First-principles data

formula & space group & case & functional & remark & result \\
\hline
AlN(10$\bar{1}$0) with NH$_2$ on every surface Al and H on every surface N, one per atom & - & reaction N-AlMe(OiPr)* + N2H4 → N-Al(OiPr)(NHNH2)* + CH4 (co-reactant's ligand exchange; following N-H* + AlMe2(OiPr) → N-AlMe(OiPr)* + CH4; the grafted Al is bonded to one N and one NH2 of the surface), 0.93 nm² surface cell & ωB97M-V//r²SCAN+rVV10 & r2SCAN+rVV10 missed its lab check on barriers; a higher saddle may lie on the way; a lower path may exist & surface reaction barrier from the adsorbed reactant, E$_{act}$ 1.84 eV; transition state energy with respect to the isolated reactants 1.28 eV; energy barrier of the reverse surface reaction, from adsorbed products 1.96 eV; overall reaction barrier, maximum energy rise from any state to a subsequent state, including product desorption 1.84 eV \\
fluorinated monoclinic HfO$_2$(001) surface with 7.6 bridging F atoms per nm² & - & surface Hf atom (bonded to 4 O and 2 F, and to N of the adsorbate; 1.0 Å below the adsorbate-free surface's top heavy atom) beside intact adsorbed N2H4, areal coverage of 0.95 per square nanometer & PBEsol ΔSCF on r²SCAN+rVV10 geometries & its lab check passed, but had no case like this; one of several forms of this termination; the surface is metastable, as it has a lower form; its calibration, in a metal, may not carry over; less sure for a transition metal in a compound & Hf 4f7/2 BE (vs. E$_{vac}$ of the adsorbate-free surface, one-point calibration to experiment) 22.27 eV \\
F-covered amorphous Al$_2$O$_3$ (7.2 F atoms/nm²) & - & ligand transfer F* + SiCl2(CH3)2 → Cl* + SiFCl(CH3)2, which hands Cl to a top Al atom (originally bonded to 2 O and 2 F), 1.11 nm² surface cell & rev-vdW-DF2//r²SCAN+rVV10 & not checked against measurements; one patch of a glass that a learned potential made; the surface is metastable, as it has a lower form & lowest bound-state energy found, referenced to the separated reactants -1.10 eV; reaction energy from the deepest bound state found to the separated products 0.92 eV \\
cubic Al$_4$Sb$_3$As & P$\bar{4}$3m & K incorporated on the Al sublattice, ordered alloy & DD-RSH-CAM & not converged with the cell's size; spin-orbit coupling matters here, and is left out; a charge may not be stable & (+/0) charge transition level above the VBM 0.29 eV; (+/0) charge transition level below the CBM 1.18 eV \\
hydroxylated α-cristobalite SiO$_2$(101) (single silanols, 4.9 OH/nm²) & - & reaction Al-O-H* + SiCl4 → Al-O-SiCl3* + HCl (next cycle's ligand exchange; following O-H* + AlMe3 → O-AlMe2* + CH4 and then O-AlMe2* + H2O → O-AlMe(OH)* + CH4 and then O-AlMe(OH)* + H2O → O-Al(OH)2* + CH4; the grafted Al is bonded to one O and one OH of the surface), 1.63 nm² supercell & transition-state theory on rev-vdW-DF2//r²SCAN+rVV10 & r2SCAN+rVV10 missed its lab check on barriers; a barrierless path may exist; the starting surface has a lower form & base-10 log of the elementary-step rate constant, in s⁻¹, from the adsorbed initial state at 300 °C 9.0; base-10 log of the elementary-step rate constant, in s⁻¹, from the adsorbed initial state at 400 °C 9.3 \\
ferroelectric o-phase (Pca21) ZrO$_2$ (001) layer between two grounded Mo (110) contacts & - & 8 cation planes thick, bcc Mo strained to fit the film, abrupt single-domain model, polarization counted from cubic fluorite, with 1/2 F added for each outermost cation at its top interface, polarized away from the top interface & r²SCAN+rVV10 & not checked against measurements & zero-field surface-normal polarization of the local structure at mid-thickness (cubic fluorite taken as P = 0) 52.8 μC/cm2; mid-film electric displacement 52.7 μC/cm2; relative change in out-of-plane lattice spacing from bulk to film center at the same in-plane lattice -0.1 %; mean bulk cation–anion polar displacement along the out-of-plane direction 0.29 Å \\
displacement of 2 H$_2$O from [Pd(C$_2$H$_8$N$_2$)(H$_2$O)$_2$]²⁺(aq) by C$_2$H$_8$N$_2$(aq) to form [Pd(C$_2$H$_8$N$_2$)$_2$]²⁺(aq) & - & ligand, in any protonation state: ethylenediamine & r²SCAN-D4/SMD//B3LYP-D4 with 12 explicit outer waters & the same calculation in ωB97M-V/SMD missed its lab check; the method's mean absolute error on like measurements is 2.9 log units; a structure keeps a stray imaginary mode & log K for binding at 25 °C 17.9 \\
indium(III) phosphide (InP) & - & complex of S incorporated on the P sublattice and a P-site vacancy, charge +1, spin 1/2, about C1 symmetry, nucleus: In with 2 P at 2.63 to 2.71 Å and 2 In at 3.22 to 3.23 Å, 3.22 Å from the atom with the most spin & DD-PBE0 on HSE06 geometries & this charge is never the stable one; the isotropic part lacks core polarization & indium-115 isotropic HFC constant -214 MHz; anisotropic ¹¹⁵In hyperfine interaction constant b (A∥ = a + 2b) 59.3 MHz \\